DFT results

Task: estimate the r2SCAN meta-GGA result for a Ga atom (bonded to 4 O; to 5 O without the defect; 3.05 Å from the defect) at interstitial H (charge +1; as a hydroxyl; nearest metals Zn at 2.4 Å, Zn at 2.4 Å, Zn at 2.5 Å, Ga at 2.6 Å and Zn at 2.6 Å) in amorphous mixed oxide of indium, gallium and zinc in the atomic proportions 1:3:6 (remark: such values missed their lab check; a learned potential made the glass).
Answer: C_Q(⁷¹Ga) 19.3 MHz and EFG asymmetry parameter η 0.39

Task: estimate the r2SCAN molecular dynamics result for a recoiling Si atom in Si₂N₂O (disilicon dinitride oxide) (sinoite structure, c < b < a, PKA bonded to 3 N and 1 O, 200-atom cell, 0 K, recoil along [-0.25 0.69 1], 46° from the nearest bond direction, impact parameter 0.5 Å to the O atom 3.3 Å ahead, single trajectory at E_PKA = 46.9 eV).
Answer: time of maximum potential energy 58.8 fs, distance of the primary knock-on atom (PKA) from its initial position when the potential energy is highest 2.99 angstrom, N–N distance of closest approach in the simulation cell 2.24 angstrom, minimum N–O pair separation r_min attained in the simulation box 1.32 angstrom, minimum N–Si pair separation r_min attained in the simulation box 1.36 angstrom and O–O distance of closest approach in the simulation cell 2.19 angstrom

Q: What does r2SCAN ΔSCF on r2SCAN+rVV10 geometries give for an O atom (in Cl2MoO2; bonded to Mo, and to 2 Si of the surface) of reacted MoO2Cl2 (split into Cl2MoO (on O) and O (on Si)) on Si(111), with one OH on each top Si atom (coverage 0.87 per nm²) (remark: its lab check passed, but had no case like this; an idealized termination; other products may be lower)?
A: The O 1s BE (vs. E_vac of the adsorbate-free surface, one-point calibration to experiment) is 536.09 eV.

Q: What does rev-vdW-DF2 give for the reaction RhCp(CO)2* → RhCp(CO)* + CO* on Rh(211) precovered with 7.9 NH per nm² (simulation cell of 1.78 nm² in the surface plane) (remark: the barrier may be too high, as the path starts above the reactants' lowest state)?
A: The TS Rh···C distance (bond cleavage) is 2.51 angstrom, the ν_imag of the transition state (magnitude, slab frozen) is 185 1/cm, the net atomic Bader charges summed over the adsorbate in the transition state is -0.67 e and the ZPE correction to the forward barrier is -0.01 eV.

Q: What does rev-vdW-DF2 give for adsorbed AlH(CH₃) on the aluminum-terminated (100) surface of RuAl already bearing 6.5 CH₃ per square nanometer (simulation cell of 1.07 nm² in the surface plane)?
A: The net adsorbate charge (Bader partitioning of the electron density) is 0.30 e, the work function change upon adsorption, ΔΦ is -0.19 eV and the highest harmonic wavenumber of the adsorbate is 3053 1/cm.

Task: estimate the LAK on r2SCAN geometries result for an O atom (bonded to 2 In and 1 Ga; 3.95 Å from the defect) at interstitial H (charge +1; as a hydroxyl; nearest metals Ga at 2.4 Å, In at 2.6 Å, In at 2.6 Å, In at 2.7 Å and In at 2.9 Å) in non-crystalline In-Ga oxide of metal composition In:Ga = 1:1 (remark: such values missed their lab check; a learned potential made the glass; the sign means little, as η is near 1).
Answer: ¹⁷O quadrupolar coupling constant C_Q -2.44 MHz

Task: estimate the PBEsol ΔSCF on r2SCAN+rVV10 geometries result for a C atom (bonded to 3 H and Si) of intact adsorbed SiMe(OMe)3 on bare (111)-oriented copper surface (adsorbate coverage of 1.14 per nm²) (remark: not checked against measurements; the hole is probably overscreened in this small cell).
Answer: core-level C 1s binding-energy shift (relative to C bonded to 3 H and Si in gaseous SiMe(OMe)3, after adding the adsorbate-free surface's work function) -0.06 eV

Q: What does rev-vdW-DF2 give for Pt_P point defect in unsupported 1L black phosphorus (remark: the same atoms are lower as another defect; its spin or shape changed in this method; such values missed their lab check)?
A: The ε(+/0) − E_v is -0.02 eV, the E_c − ε(+/0) is 0.80 eV and the vacuum-aligned ε(+1/0) is -5.18 eV.

Task: estimate the PBEsol ΔSCF on r2SCAN+rVV10 geometries result for an N atom (in C6H18N3Zr; bonded to 2 C and Zr) of the adsorbed product of the step Zr(NMe2)4 → Zr(NMe2)3* + NMe2* on clean TiN(100) slab (adsorbate coverage of 0.86 per nm²) (remark: not checked against measurements; the program warned about the relaxation's electronic state; the product may have lower forms; the hole is probably overscreened in this small cell).
Answer: N 1s XPS chemical shift vs. N bonded to 2 C and Zr in gas-phase Zr[N(CH3)2]4 (adsorbate-free surface work function added) -1.10 eV

Task: estimate the HSE06 on r2SCAN geometries result for an O atom (bonded to 3 Ga at 1.90 to 1.96 Å) in non-crystalline Ga-Zn oxide of metal composition Ga:Zn = 5:1 (no defects, quench #3) (remark: such values missed their lab check; a learned potential made the glass).
Answer: ¹⁷O quadrupolar coupling constant C_Q -4.81 MHz

Task: estimate the DD-r2SCAN result for the point defect P_O in beta-gallia in C2/m (O site with 4 Ga ligands, mean bond length 2.01 Å, net spin moment 1 μB when the charge is +4 and 0 μB when it is +3) (remark: it has rearranged away from the named sites; one charge is never the lowest (negative U); the same atoms are lower as another defect; an unsure charge correction; one vibration describes it poorly; the host also self-traps holes; such values missed their lab check).
Answer: luminescence band width at 0 K for capture of a hole by the defect with charge +3 0.44 eV

Task: estimate the r2SCAN meta-GGA result for an O atom (bonded to 2 Ga and 1 Zn; 3.79 Å from the defect) at an O vacancy with one H 2.2 Å away (charge -1; as H on metal; the missing O was bonded to 2 Ga and 1 Zn; the metals nearest to the vacant site are Ga at 1.2 Å, Zn at 1.9 Å, Ga at 2.4 Å, Ga at 2.7 Å and Zn at 3.1 Å) in amorphous Ga-Zn oxide (Ga:Zn = 2:1) (remark: such values missed their lab check; a learned potential made the glass; metals trap two of the electrons).
Answer: ¹⁷O quadrupolar coupling constant C_Q 3.78 MHz and EFG asymmetry parameter η 0.49

Task: estimate the harmonic transition-state theory on r2SCAN+rVV10//rev-vdW-DF2 result for Ni(cyclo[C(CHCH₃)CHCHCHCH])* dissociation on Al-terminated Ni₂Al₃(10-11) (forming Ni* + cyclo[C(CHCH₃)CHCHCHCH]*) (remark: the same calculation in rev-vdW-DF2 missed its lab check on barriers; the surface itself rearranges).
Answer: log10(k_f/s⁻¹) at 200 °C -3.2, log10(k_f/s⁻¹) at 300 °C -0.4 and log10(k_f/s⁻¹) at 400 °C 1.5

Q: What does HSE06-D3(BJ)//r2SCAN+rVV10 give for the etch step (*C)2(*CF)CF + HF(g) → (*C)(*CF)CF2 + *CH (HF breaking the C-C back bond) on C(100)-(2×1) diamond surface bearing two F per surface dimer, one on each atom (periodic slab with a lateral area of 1.01 nm²) (remark: not checked against measurements)?
A: The adsorption energy ΔE_ads of the unreacted species (more negative = more strongly bound) is -0.06 eV and the E_rxn (product minus isolated reactants) is 4.90 eV.

Q: What does r2SCAN meta-GGA give for an O atom (bonded to 1 In and 2 Ga; 3.68 Å from the defect) at interstitial H (charge -1; as H on metal; nearest metals Ga at 1.6 Å, Ga at 1.7 Å, Ga at 2.7 Å, Ga at 3.1 Å and Ga at 3.1 Å) in amorphous In-Ga oxide (In:Ga = 1:5) (remark: such values missed their lab check; a learned potential made the glass; usually not the lowest form at this charge)?
A: The ¹⁷O quadrupolar coupling constant C_Q is 5.53 MHz and the EFG asymmetry parameter η is 0.76.

Task: estimate the RPBE-D3//r2SCAN+rVV10 result for atomic N on the (110) surface of GaAs whose topmost Ga and As atoms each carry one OH and one H, respectively (0.74 adsorbates per nm²) (remark: not checked against measurements; the surface is metastable, as it has a lower form; at best metastable, as a reacted form is lower in r2SCAN+rVV10; a bond of the surface opens).
Answer: E_ads (negative for stable adsorption) -3.28 eV and adsorption energy using one-half the total energy of free N₂ as the zero 1.78 eV

Task: estimate the HSE06-D3(BJ)//r2SCAN+rVV10 result for the etch step (*O)2SiF2 + HF(g) + NH3(g) → (*O)SiF3 + *OH + NH3(g) (HF breaking the Si-O back bond, with NH3 as the proton's relay; once the site has reacted with 1 HF) on amorphous SiO₂ with an OH coverage of 4.1 nm⁻² (starting geometry around one Si atom: Si-F bonds of 1.57 and 1.57 Å, Si-O bonds of 1.61 and 1.61 Å, in a cell of 1.45 nm²) (remark: not checked against measurements; one patch of a glass that a learned potential made; one site of one small amorphous model; the surface is metastable, as it has a lower form).
Answer: reaction energy from the separated reactants to the separated products -0.30 eV, reaction energy ΔE = E(separated products) − E(separated reactants), best site found -0.56 eV and ΔE_rxn (separated reactants → adsorbed products, before desorption) -1.03 eV

Q: What does RPBE//r2SCAN+rVV10 give for the reaction O(g) → O(surface) on initially unpassivated silver (100) surface with oxygen adsorbed to an areal density of 3.0 atoms/nm² (lateral cell area of 1.33 nm²) (remark: r2SCAN+rVV10 missed its lab check)?
A: The coverage-averaged reaction energy, 0 → this coverage is -3.25 eV.

Q: What does RPBE on r2SCAN+rVV10 geometries give for a parallel-plate capacitor of wurtzite-type Al₀.₆₇Sc₀.₃₃N(0001) with both Mo(110) plates grounded (8 cation planes thick, ordered alloy with zigzag chains of the rarer cation, bcc Mo strained to fit the film, single domain, with Ga in place of all the outermost cations at its top interface, polarized toward the top interface) (remark: not checked against measurements)?
A: The n-type Schottky barrier shift at the top interface with respect to the stoichiometric case is 0.54 eV.

Q: What does LAK on r2SCAN geometries give for heavily doped InP (F-43m) with 3.12% substitution of In by Mn ([Mn] = 6.1×10²⁰ cm⁻³) (dopants neutral and periodically arranged, cell fixed at undoped r2SCAN+rVV10, Wyckoff site symmetry -43m, no SOC) (remark: not checked against measurements; one dopant per cell can't show mixed charge states)?
A: The number of valence-band holes per acceptor is 1.

Q: What does rev-vdW-DF2 on r2SCAN+rVV10 geometries give for the reaction Si-N + HCl → Si-Cl + H-N of one molecule with one Si-N bond in hydrogenated amorphous silicon carbonitride (SiCN:H) with 21% H (modelled as Si46N32C26H28) (at one 1.73 Å bond picked as typical, with the attacked Si bonded to 2 N and 2 C, and the leaving N to 3 Si at angles of 121° and 122° to the bond) (remark: the same calculation in r2SCAN+rVV10 missed its lab check on reaction energies; the glass is a bond-switching model; this glass's gap and easiest reactions may be those of defects; the attacked bond doesn't fully break)?
A: The energy of reaction from the separated gas molecule and glass, negative when energetically favored is 1.48 eV.

Task: estimate the transition-state theory on RPBE with r2SCAN+rVV10's prefactor result for Al adatom (single) on Al(111), top layer Al_3Ag in composition (remark: not checked against measurements; the added element's arrangement is assumed; the prefactor is assumed, and may be tenfold off).
Answer: exchange rate per path with a surface atom at 25 °C 2.4e+07 s⁻¹, exchange rate per path with a surface atom at 100 °C 2.7e+08 s⁻¹, exchange rate per path with a surface atom at 250 °C 4.4e+09 s⁻¹ and exchange rate per path with a surface atom at 400 °C 2.1e+10 s⁻¹

Task: estimate the r2SCAN+rVV10 result for Sr/Ta co-substituted anatase TiO₂ with 1 Sr and 2 Ta on the Ti sublattice per 16 f.u. (lowest-energy configuration found, zero stress) (remark: this method missed its lab check; the rutile cell can't hold a distortion that may lower it; these methods wrongly put other TiO2 phases below rutile).
Answer: E_rel (rutile reference) -5.3 meV per formula unit

Task: estimate the LDA on r2SCAN+rVV10 geometries result for a shorted metal-ferroelectric-metal structure of Pca2_1 Hf₀.₅Zr₀.₅O₂(001) with W(110) as top and bottom electrodes (8 cation planes thick, ordered alloy, bcc W strained to fit the film, abrupt single-domain model, polarization counted from cubic fluorite, with 1/2 O removed and 1/2 F added for each outermost cation at its top interface, polarized away from the top interface) (remark: not checked against measurements).
Answer: internal electric field along the film normal (positive along the polarization) 3.7 MV/cm

Q: What does r2SCAN ΔSCF on r2SCAN+rVV10 geometries give for a surface Hf atom (bonded to 5 O, and to 2 Cl of the adsorbate; 0.8 Å below the adsorbate-free surface's top heavy atom) beside intact adsorbed TaCl5 on clean m-HfO₂(001) (adsorbate coverage of 0.95 per nm²) (remark: its lab check passed, but had no case like this; the surface is metastable, as it has a lower form; at best metastable, as a reacted form is lower; less sure for a transition metal in a compound)?
A: The binding energy offset of the hafnium 4f7/2 photoemission peak from the substrate's own peak is 0.21 eV, the Hf 4f7/2 XPS shift due to initial-state effects, measured from the substrate's own peak is 0.16 eV and the final-state contribution to the Hf 4f7/2 core-level shift relative to the substrate peak is 0.05 eV.

Q: What does rev-vdW-DF2 give for atomic Si adsorbed on Si-terminated tetragonal WSi2(112) precovered with 14.5 Si per nm² (simulation cell of 1.24 nm² in the surface plane) (remark: the search may have missed a lower arrangement of the layer)?
A: The shortest bond between an Si atom of the adsorbate and an Si atom of the surface is 2.30 angstrom.

Task: estimate the r2SCAN on HSE06 geometries result for the (Cl_O + Hf_Zr) complex in baddeleyite (zirconium oxide) (charge 0, spin 1/2, on the O site with 3 Zr at a mean 2.09 Å, about C1 symmetry, nucleus: Cl with 1 Hf at 2.42 Å, 2 Zr at 2.44 to 2.59 Å and 3 O at 2.65 to 2.70 Å, part of the defect, 2.44 Å from the atom with the most spin) (remark: the isotropic part lacks core polarization; in a test radical the isotropic part was over 25% off the all-electron value).
Answer: ³⁵Cl isotropic hyperfine coupling constant -1.82 MHz and ³⁵Cl dipolar hyperfine constant T (A∥ = a_iso + 2T) 0.35 MHz

Task: estimate the r2SCAN ΔSCF on r2SCAN+rVV10 geometries result for an N atom (in C16H41N4Ta; bonded to H, 2 C and Ta; donating an H bond to O) of reacted Ta(NtBu)(NEt2)3 (turned into C16H41N4Ta (with H2 from the slab, on O)) on amorphous Al₂O₃ with 7.2 OH groups/nm² (adsorbate coverage of 0.45 per nm²) (remark: its lab check passed, but had no case like this; one small patch, and a learned potential made the glass; the surface is metastable, as it has a lower form; other products may be lower).
Answer: N 1s BE (vs. E_vac of the adsorbate-free surface, one-point calibration to experiment) 404.21 eV

Q: What does rev-vdW-DF2 give for CH₃ on hfac-precovered (2.2 nm⁻²) Al-terminated θ-CuAl₂(001) (1.83 nm² cell, hfac: hexafluoroacetylacetonate) (remark: this method missed its lab check on clean surfaces; the surface itself rearranges; the layer rearranges into a lower form than its reference; the search may have missed a lower arrangement of the layer; the clean surface's cell may differ in width)?
A: The adsorption energy difference from the bare surface (positive if weaker) is 0.04 eV.

Q: What does HSE06 on r2SCAN geometries give for an O atom (bonded to 2 In, 1 Ga and 1 Zn; 3.36 Å from the defect) at interstitial H (charge +1; as a hydroxyl; nearest metals Ga at 2.4 Å, Zn at 2.4 Å, Zn at 2.6 Å, In at 2.6 Å and In at 2.7 Å) in amorphous mixed oxide of indium, gallium and zinc in the atomic proportions 3:2:1 (remark: such values missed their lab check; a learned potential made the glass; the sign means little, as η is near 1)?
A: The ¹⁷O quadrupolar coupling constant C_Q is 3.41 MHz.

Task: estimate the r2SCAN with a full core hole result for an O atom (of a hydroxyl; neighbours Zn at 2.06 Å (which has 4 O), Zn at 2.07 Å (4 O), Zn at 2.09 Å (4 O); H at 0.970 Å; 0.97 Å from the defect) at interstitial H (charge +1; as a hydroxyl; nearest metals Zn at 2.4 Å, Zn at 2.5 Å, Zn at 2.5 Å, Zn at 2.6 Å and Zn at 2.7 Å) in non-crystalline In-Zn oxide of metal composition In:Zn = 1:5 (remark: such values missed their lab check; a learned potential made the glass; includes a lasting rearrangement of the glass).
Answer: shift in the O K-edge absorption threshold with respect to the same atom without the defect 1.10 eV and centre-of-gravity shift of the O K-edge absorption spectrum with respect to the same atom in the defect-free cell 0.77 eV

Task: estimate the ωB97M-V/SMD//B3LYP-D4 result for the aqueous cleavage of the Si-Ge bond of Si(GeH3)(OH)F-GeH3 (a cluster model of SiGe) by OH⁻ (3 further explicit waters, etchant at 1 mol/L, associative path) (remark: this method missed its lab check; ωB97M-V's barriers for Ge and SiGe are far above those from measured etch rates).
Answer: gas-phase electronic energy term in the Gibbs free energy barrier ΔG‡ at 25 °C 45.2 kJ/mol, implicit-solvent correction to the activation free energy at 25 °C 3.4 kJ/mol, ZPE contribution to ΔG‡ at 25 °C -11.2 kJ/mol, thermal contribution to the activation enthalpy (excluding zero-point energy) at 25 °C -4.7 kJ/mol and ΔG‡ − ΔH‡ at 25 °C (entropic term, −TΔS‡) 10.7 kJ/mol